DFT results

In4NP3 (Pmm2), neutral P-on-N antisite, 32-atom cell, from the pure elements
functional: PET-OMat-S (machine-learned potential)
defect formation energy: -0.95 eV

La-Ni compound La2Ni (C2/m, #12), (110)-oriented surface, film thickness 10.5 Å
functional: PET-OMat-S (machine-learned potential)
surface energy: 0.68 J/m2

CeSb (Fm-3m), (001) surface, 9.4 Å film
functional: r2SCAN meta-GGA
net moment: 0.50 μB/atom

cobalt aluminum silicide (Co2AlSi2) (P-3m1, #164), magnesium atom occupying a silicon lattice site, dopant: Mg, 25%
functional: GGA-PBEsol
density of states within about 0.4 eV of the Fermi level: 0.638 states/eV per atom

K5SrNa2Ag4As4 (P1, #1), near pair
functional: HSE06 hybrid DFT
remark: doubtful: it includes the strain energy of another functional's geometry
interaction energy of the pair (negative for attraction): -0.113 eV

Cr4Al, (110) film, about 9 Å thick ({310} on the underlying cubic axes), with Mo for the outermost Cr
functional: HISS
work function: 3.60 eV

NiSn6Bi (C2/m)
functional: r²SCAN+rVV10
energy of formation: 0.07 eV/atom

Ti5Ge (Cmmm), (100) surface, 7.8 Å film
functional: GGA-PBEsol
surface energy: 1.86 J/m2

scandium iron cobalt antimonide (ScFeCo2Sb2) (Pmn2_1, #31)
functional: GGA-PBEsol
bulk modulus: 133 GPa

MgZn5STe2Se3 (Pm, #6)
functional: r2SCAN meta-GGA
mean electron mass: 0.16 m_e

Cs2PoAt6(111) slab (Fm-3m, #225), film thickness 20.7 Å
functional: PET-MAD-S 1.6 (machine-learned potential)
surface energy: 0.08 J/m2

zirconium nickel phosphide (Zr2NiP2) (P6_3/mmc, #194), (11-20)-oriented surface, film thickness 5.6 Å
functional: GGA-PBEsol
density of states within about 0.2 eV of the Fermi level: 0.590 states/eV per atom

Ge11SiC4 (Pm), B substituting for C (site 1 of 4), 1 in 8
functional: r2SCAN meta-GGA
lattice constant a: 8.557 Å
lattice constant b: 3.534 Å
lattice constant c: 8.804 Å
mean distance from the doped site to its 4 nearest neighbours: 2.085 Å
change in volume per atom: 0.470 %

Ti4As3 (I-43d), V substituting for Ti, 1 in 16
functional: r2SCAN meta-GGA
density of states within about 0.4 eV of the Fermi level: 0.771 states/eV per atom

cobalt silicide (Co3Si) (Fm-3m, #225)
functional: DFT-LDA
density of states within about 0.4 eV of the Fermi level: 1.462 states/eV per atom
spin polarisation near the Fermi level: -64.89 %
largest spin moment on one atom: 1.281 μB

ScCo2C (P6222), neutral Co vacancy, 36-atom cell
functional: GGA-PBEsol
density of states within about 0.4 eV of the Fermi level: 0.775 states/eV per atom

AuInSb (F-43m), (110) surface, 11.8 Å film
functional: GGA-PBEsol
density of states within about 0.2 eV of the Fermi level: 0.522 states/eV per atom

nickel tin arsenide (Ni5SnAs2) (Immm, #71), (001)-oriented surface, film thickness 11.1 Å
functional: PET-OMat-S (machine-learned potential)
surface energy: 1.08 J/m2

ordered ZrS1.75Se0.25, iodine atom occupying a sulfur lattice site (site 3 of 3) in a sheet, site fraction 1/21
functional: HSE06 hybrid DFT
computed widest gap near the Fermi level: 1.719 eV
computed gap between filled and empty levels: 0.000 eV

Cd2Zn3S2Se3(11-20) slab (R3m, #160), film thickness 8.0 Å
functional: r2SCAN meta-GGA
computed band gap: 2.20 eV

Y-Cu-Zn compound Y3Cu7Zn2 (C2/m, #12), tantalum atom occupying an yttrium lattice site (16-fold site), site fraction 1/9
functional: HSE06 hybrid DFT
remark: doubtful: it includes the strain energy of another functional's geometry
substitution energy: 1.99 eV

yttrium gallium nitride (YGaN2) (P3m1, #156), (11-20)-oriented surface, film thickness 7.0 Å
functional: HSE06 hybrid DFT
ionization energy: 4.22 eV

body-centered tetragonal gallium(110) slab, film thickness 6.0 Å
functional: r2SCAN meta-GGA
surface energy: 0.59 J/m2
experimental value: Ga (Cmce): mean surface energy = 0.77 J/m² (293 K)

ordered Ga0.5Al0.5As(11-20) slab (P-3m1, #164), film thickness 7.5 Å
functional: GGA-PBEsol
surface energy: 0.45 J/m2

Mg-Zr-Pt compound MgZr2Pt (P4mm, #99)
functional: HSE06 hybrid DFT
density of states within about 0.2 eV of the Fermi level: 0.408 states/eV per atom
mean Fermi velocity: 5.869 10⁵ m/s

YZn12 (C2/m), Ga substituting for Zn (site 3 of 3), 1 in 24
functional: GGA-PBEsol
density of states within about 0.4 eV of the Fermi level: 0.212 states/eV per atom

scandium ruthenium nickel silicide (ScRuNiSi2) (I-4m2, #119), neutral nickel vacancy, relative to the pure elements, supercell of 25 atoms
functional: HSE06 hybrid DFT
remark: doubtful: it includes the strain energy of another functional's geometry
defect formation energy: 2.66 eV

SrHOI (C2/m, #12)
functional: HSE03
computed widest gap near the Fermi level: 4.861 eV
computed gap between filled and empty levels: 4.861 eV

copper(II) tantalate(001) slab (P-1, #2), film thickness 17.8 Å
functional: MACE-MPA-0 (machine-learned potential)
remark: not the ground state
surface energy: 1.20 J/m2

Au-Zn-In compound Au2Zn2In (P4/mbm, #127), neutral indium on the zinc site, relative to the pure elements, supercell of 30 atoms
functional: r2SCAN meta-GGA
defect formation energy: 0.30 eV

B20 nickel monosilicide, titanium atom occupying a silicon lattice site, site fraction 1/16
functional: r2SCAN meta-GGA
density of states within about 0.4 eV of the Fermi level: 0.398 states/eV per atom

HfZrAsP (P6_3mc, #186), antimony atom occupying a phosphorus lattice site, site fraction 1/8
functional: WC
density of states within about 0.4 eV of the Fermi level: 0.299 states/eV per atom